First-principles data

According to GGA-PBE, InP3 in R-3m has an enthalpy of formation of -0.09 eV per atom.